Computed values

When the reaction SiCl3* → SiCl2* + Cl* (decomposition of an adsorbed fragment; the group's Cl moves to a surface Si atom that is two bonds from its site, and its Si atom bonds to a surface Ge atom that is two bonds from its site) at the two atoms of one dimer (Si-SiCl3 and Si-Cl) on otherwise clean Si0.5Ge0.5(001)-2×1, strained to the lattice of Si (−2.0%) (2.36 nm² cell) is calculated with r²SCAN+rVV10 (remark: one random arrangement of the alloy; the reference surface relaxed to a lower form), the ΔZPE‡ is -0.02 eV.
We ran r²SCAN+rVV10 on the reaction O-H* + SiH3(NiPr2) → O-SiH3* + HNiPr2 (first ligand exchange) on OH-terminated α-cristobalite SiO2(101), 4.9 single SiOH/nm² (1.63 nm² supercell) and found that its ZPE contribution to the surface reaction barrier Ea, referenced to the adsorbed reactant is 0.06 eV, its ZPE correction to the apparent activation barrier, measured from the separated reactants is 0.06 eV, its change in the pre-reaction adsorption energy on including ZPE is 0.00 eV and its zero-point correction to ΔE_rxn, from the separated reactants to the separated products is 0.03 eV.
When the reaction HfCl4 → HfCl3* + Cl* (dissociative adsorption) on clean Al(111) (1.10 nm² supercell) is calculated with r²SCAN+rVV10, the ZPE contribution to the surface reaction barrier Ea, referenced to the adsorbed reactant is -0.01 eV, the ZPE correction to the apparent activation barrier, measured from the separated reactants is 0.00 eV, the change in the pre-reaction adsorption energy on including ZPE is 0.00 eV and the ZPE contribution to the overall reaction energy, from the separated reactants to the product is 0.00 eV.
When the reaction Ge-H* + SiMe3(NMe2) → Ge-NMe2* + SiHMe3 (ligand's swap with surface hydrogen) on Ge(100)-(2×1), with one H on each dimer atom (1.28 nm² cell) is calculated with r²SCAN+rVV10, the ZPE contribution to the surface reaction barrier Ea, referenced to the adsorbed reactant is -0.03 eV, the ZPE correction to the apparent activation barrier, measured from the separated reactants is -0.02 eV, the change in the pre-reaction adsorption energy on including ZPE is 0.01 eV and the zero-point correction to ΔE_rxn, from the separated reactants to the separated products is 0.02 eV.
We ran r²SCAN+rVV10 on the reaction Cl* + H* → HCl(g) (recombinative desorption) at two bonded surface atoms (Si-Cl and Si-H) on otherwise hydrogen-covered silicon (110) surface (1.25 nm² supercell) and found that its ΔZPE‡ is -0.06 eV and its difference in zero-point energy between the separated products and the reactant state (products minus reactant) is -0.09 eV.
When the etch step *Al + *OH + HF(g) + NH3(g) → *Al-F + H2O(g) + NH3(g) (HF turning OH into H2O, with NH3 as the proton's relay) on amorphous Al2O3 with an OH coverage of 7.2 nm⁻² (1.11 nm² supercell) is calculated with r²SCAN+rVV10 (remark: one patch of a glass that a learned potential made; the surface is metastable, as it has a lower form), the zero-point energy contribution to the activation energy from the adsorbed state is -0.02 eV, the zero-point vibrational energy correction to the TS energy, with separated reactants as the zero of energy is 0.17 eV, the ΔZPE for co-adsorbing both reactant molecules prior to reaction is 0.19 eV and the change in zero-point energy from the separated reactants to the separated products is 0.02 eV.
We ran r²SCAN+rVV10 on the etch step (*N)SiF3 + HF(g) + NH3(g) → *NH + NH3(g) + SiF4(g) (HF breaking the last Si-N back bond, with NH3 as the proton's relay; once the site has reacted with 2 HF) on amorphous Si3N4 with 4.3 F and 4.3 NH per nm² (at the Si that starts bonded to F at 1.57, F at 1.58, F at 1.58 and N at 1.67 Å, whose 1.67 Å bond breaks, 1.16 nm² cell) (remark: one patch of a glass that a learned potential made; one site of one small amorphous model; the surface is metastable, as it has a lower form) and found that its zero-point contribution to the activation barrier measured from the adsorbed reactant is -0.01 eV, its change in zero-point energy from the separated reactants to the transition state is 0.12 eV and its ΔZPE for co-adsorption of both molecules prior to reaction is 0.14 eV.
When the reaction SiH2Cl* → SiHCl* + H* (decomposition of an adsorbed fragment; the group's H moves to a surface Si atom that is three or more bonds from its site, and its Si atom bonds to a surface Si atom that is two bonds from its site) at the two atoms of one dimer (Si-SiH2Cl and Si-Cl) on otherwise adsorbate-free Si(001) 2×1 surface with one C atom in the subsurface directly under the adsorption site (2.36 nm² supercell) is calculated with r²SCAN+rVV10, the ΔZPE‡ is -0.09 eV.
When the reaction Cl* + SiMe3* → SiMe3Cl (ligand's removal by a reducing agent's fragment; following SiMe3Cl → SiMe3* + Cl*; the grafted Si is bonded to three Co of the surface) on clean Co(0001) (0.84 nm² supercell) is calculated with r²SCAN+rVV10, the ΔZPE‡ is 0.01 eV and the difference in zero-point energy between the separated products and the reactant state (products minus reactant) is 0.01 eV.
We ran r²SCAN+rVV10 on the etch step *WOCl3 + *Cl → WOCl4(g) (the W is an adatom, and takes Cl from the terrace) on W(110) with 5.3 Cl per nm² on its terrace (1.13 nm² cell) and found that its zero-point energy correction to the barrier height is -0.01 eV and its ZPE correction to the reaction energy toward the non-interacting products is -0.02 eV.
When the reaction WF4* → WF3* + F* (further dissociation; following WF6 → WF5* + F* and then WF5* → WF4* + F*; the grafted W is bonded to four Mo of the surface) on clean Mo(110) (1.12 nm² supercell) is calculated with r²SCAN+rVV10, the ΔZPE‡ is -0.02 eV and the ΔE_ZPE of the reaction is 0.00 eV.
When the reaction O-H* + SnI4 → O-SnI3* + HI (first ligand exchange) on hydroxylated wurtzite ZnO(0001), with 5.6 bridging OH per nm² (1.08 nm² cell) is calculated with r²SCAN+rVV10 (remark: the polar slab has an unscreened field), the zero-point correction to the activation barrier (from an intermediate) is -0.12 eV, the ZPE correction to the apparent activation barrier, measured from the separated reactants is -0.09 eV, the change in the pre-reaction adsorption energy on including ZPE is 0.03 eV and the zero-point correction to ΔE_rxn, from the separated reactants to the separated products is -0.13 eV.
When the reaction O-ZrCl3* + H2O → O-ZrCl2(OH)* + HCl (co-reactant's ligand exchange; following O-H* + ZrCl4 → O-ZrCl3* + HCl; the grafted Zr is bonded to one O and one OH of the surface) on amorphous InGaZnO4 with 6.9 OH/nm² (1.16 nm² supercell) is calculated with r²SCAN+rVV10 (remark: one patch of a glass that a learned potential made; other bonds change too; the reference surface relaxed to a lower form), the ZPE contribution to the surface reaction barrier Ea, referenced to the adsorbed reactant is -0.13 eV, the ZPE correction to the apparent activation barrier, measured from the separated reactants is -0.03 eV and the zero-point correction to ΔE_rxn, from the separated reactants to the separated products is -0.08 eV.
When the ligand transfer F* + SiCl4 → Cl* + SiFCl3, which hands Cl to a top Al atom (originally bonded to 5 F) on amorphous AlF3 (1.39 nm² supercell) is calculated with r²SCAN+rVV10 (remark: one site of one small amorphous model), the zero-point energy contribution to the activation energy from the adsorbed state is -0.01 eV, the zero-point vibrational energy correction to the TS energy, with separated reactants as the zero of energy is 0.01 eV, the ZPE contribution to the adsorption energy of the unreacted adsorbed state is 0.02 eV and the change in zero-point energy from the separated reactants to the separated products is 0.00 eV.
We ran r²SCAN+rVV10 on the ligand transfer F* + SiCl2(CH3)2 → Cl* + SiFCl(CH3)2, which hands Cl to a top In atom (originally bonded to 6 F) on InF3(01-12) (1.17 nm² supercell) and found that its zero-point energy contribution to the activation energy from the adsorbed state is -0.01 eV, its zero-point vibrational energy correction to the TS energy, with separated reactants as the zero of energy is 0.00 eV, its ZPE contribution to the adsorption energy of the unreacted adsorbed state is 0.01 eV and its change in zero-point energy from the separated reactants to the separated products is 0.01 eV.
When the reaction H* + H* → H2(g) (recombinative desorption) at the two atoms of one dimer (Si-H and Si-H) on otherwise bare Si(001)-2×1 with one Sn atom in the nearest like top site that isn't bonded to the site (2.36 nm² supercell) is calculated with r²SCAN+rVV10, the ΔZPE‡ is -0.10 eV and the difference in zero-point energy between the separated products and the reactant state (products minus reactant) is -0.16 eV.
When the ligand transfer F* + TiCl4 → Cl* + TiFCl3, which hands Cl to a top Ga atom (originally bonded to 3 F and 2 O; already with 1 Cl in place of as many F) on fluorine-passivated β-Ga2O3(010) with 11.6 fluorine atoms per nm² (1.37 nm² supercell) is calculated with r²SCAN+rVV10 (remark: the surface is metastable, as it has a lower form), the zero-point energy contribution to the activation energy from the adsorbed state is 0.00 eV, the zero-point vibrational energy correction to the TS energy, with separated reactants as the zero of energy is 0.03 eV and the ZPE contribution to the adsorption energy of the unreacted adsorbed state is 0.03 eV.
When the reaction Si2H6(g) → Si2H5* + H* (dissociative adsorption; Si2H5 goes to the Ge atom and H to the Si atom) at the two atoms of one dimer (bare Si and bare Ge) on adsorbate-free Si0.75Ge0.25(001)-(2×1) with its in-plane lattice constrained to that of Si (−1.0%) (2.36 nm² supercell) is calculated with r²SCAN+rVV10 (remark: one random arrangement of the alloy), the ZPE contribution to the surface reaction barrier Ea, referenced to the adsorbed reactant is -0.02 eV, the ZPE correction to the apparent activation barrier, measured from the separated reactants is 0.00 eV, the change in the pre-reaction adsorption energy on including ZPE is 0.02 eV and the ZPE contribution to the overall reaction energy, from the separated reactants to the product is 0.03 eV.
When the reaction Mg(C5H5)2(g) + NH2* → NH(MgC5H5)* + C5H6(g) (exchange with a surface group; the two bonds swap partners) at a surface Ga atom on otherwise uncovered (10-10) surface of In0.25Ga0.75N (H on an adjacent N, 1.39 nm² surface cell) is calculated with r²SCAN+rVV10 (remark: crowded by its periodic images; one random arrangement of the alloy; the saddle covers only a later part of the step), the ΔZPE‡ from the initial state of the path is -0.11 eV and the ZPE correction to the apparent activation barrier, measured from the separated reactants is -0.07 eV.
We ran r²SCAN+rVV10 on the reaction Si (adatom) + Sb (top layer) → Si (top layer) + Sb (adatom) (an adatom's exchange into the top layer) on clean antimony-terminated silicon (001) surface, 2×1 (2.36 nm² supercell) and found that its ΔZPE‡ is -0.01 eV and its ΔE_ZPE of the reaction is 0.02 eV.
When the reaction P (adatom) + Si (top layer) → P (top layer) + Si (adatom) (an adatom's exchange into the top layer) on clean Si(001)-2×1 at an in-plane strain of +1.5% (2.44 nm² supercell) is calculated with r²SCAN+rVV10 (remark: a bare dimer is flat rather than buckled in some state; on this stretched face a flat dimer may be lower), the ΔZPE‡ is -0.02 eV and the ΔE_ZPE of the reaction is -0.01 eV.
We ran r²SCAN+rVV10 on the reaction H* + H* → H2(g) (recombinative desorption) at two bonded surface atoms (Ga-H and N-H) on otherwise uncovered (10-10) surface of GaN (1.32 nm² supercell) and found that its ΔZPE‡ is -0.15 eV and its difference in zero-point energy between the separated products and the reactant state (products minus reactant) is -0.24 eV.
When the etch step *AlCl + *Cl → AlCl2(g) (the Al is an adatom, and takes Cl from the terrace) on Cl-covered RuAl(110) (1.0 Cl/nm² on the terrace) (1.00 nm² supercell) is calculated with r²SCAN+rVV10 (remark: r2SCAN+rVV10's magnetism here may be an artefact), the zero-point energy correction to the barrier height is -0.01 eV.
When the reaction O-H* + InMe3 → O-InMe2* + CH4 (first ligand exchange) on hydroxylated bixbyite In2O3(111), with 3.4 bridging OH per nm² (1.78 nm² cell) is calculated with r²SCAN+rVV10, the ZPE contribution to the surface reaction barrier Ea, referenced to the adsorbed reactant is -0.14 eV, the ZPE correction to the apparent activation barrier, measured from the separated reactants is -0.12 eV, the change in the pre-reaction adsorption energy on including ZPE is 0.02 eV and the zero-point correction to ΔE_rxn, from the separated reactants to the separated products is -0.03 eV.
We ran r²SCAN+rVV10 on the etch step HBr(g) → Br (on 1 Al and 2 Ni) + H (on 1 Al and 1 Ni) (HBr breaking its H-Br bond) on clean NiAl(110) (0.92 nm² supercell) and found that its zero-point energy contribution to the activation energy from the adsorbed state is -0.04 eV, its zero-point vibrational energy correction to the TS energy, with separated reactants as the zero of energy is -0.05 eV, its ZPE contribution to the adsorption energy of the unreacted adsorbed state is -0.01 eV and its ZPE(product) − ZPE(separated reactants) is 0.02 eV.
When the reaction In (adatom) + Al (top layer) → In (top layer) + Al (adatom) (an adatom's exchange into the top layer) on bare AlN(10-10) surface (1.23 nm² supercell) is calculated with r²SCAN+rVV10, the ΔZPE‡ is -0.07 eV and the ΔE_ZPE of the reaction is -0.04 eV.
We ran r²SCAN+rVV10 on the reaction SiH4(g) → SiH3* + H* (dissociative adsorption) at the two atoms of one dimer (bare Si and bare Si) on clean Si(001)-2×1 with one Ga atom at the nearest top-layer site of the same type, not bonded to the site (2.36 nm² supercell) and found that its ZPE contribution to the surface reaction barrier Ea, referenced to the adsorbed reactant is -0.02 eV, its ZPE correction to the apparent activation barrier, measured from the separated reactants is 0.02 eV, its change in the pre-reaction adsorption energy on including ZPE is 0.04 eV and its ZPE contribution to the overall reaction energy, from the separated reactants to the product is 0.06 eV.
When the reaction H* + H* → H2(g) (recombinative desorption) at neighbouring atoms of two dimers in one row (Ge-H and Ge-H) on H-passivated Ge(001) (2×1) in which the first atom's dimer partner is one As atom (As with no H attached, in-plane cell area 2.56 nm2) is calculated with r²SCAN+rVV10, the ΔZPE‡ is -0.07 eV and the difference in zero-point energy between the separated products and the reactant state (products minus reactant) is -0.14 eV.
When the ligand transfer F* + BCl3 → Cl* + BFCl2, which hands Cl to a top Zr atom (originally bonded to 6 F; already with 2 Cl in place of as many F) on β-ZrF4(100) slab (1.54 nm² supercell) is calculated with r²SCAN+rVV10, the zero-point energy contribution to the activation energy from the adsorbed state is 0.00 eV, the zero-point vibrational energy correction to the TS energy, with separated reactants as the zero of energy is 0.02 eV and the ZPE contribution to the adsorption energy of the unreacted adsorbed state is 0.02 eV.
When the etch step CHF3(g) → CHF (on 3 Ti) + 2 F (each on 3 Ti) (CHF3 breaking its C-F bond) on bare Ti(0001) (1.19 nm² cell) is calculated with r²SCAN+rVV10 (remark: r2SCAN+rVV10's magnetism here may be an artefact), the zero-point energy contribution to the activation energy from the adsorbed state is -0.06 eV, the zero-point vibrational energy correction to the TS energy, with separated reactants as the zero of energy is -0.06 eV, the ZPE contribution to the adsorption energy of the unreacted adsorbed state is 0 eV and the ZPE(product) − ZPE(separated reactants) is -0.13 eV.